Q: What does DFT-r2SCAN give for NbRuOsGa in F-43m, No. 216?
A: The volume is 14.8 Å³/atom.